First-principles data

Task: estimate the HSE06@PBE result for the (11-20) surface plane of wurtzite GaP (thickness t = 5.8 Å).
Answer: E_vac − E_CBM 4.29 eV
When GaP (cubic, F-43m) is measured, the electron affinity is 4 eV.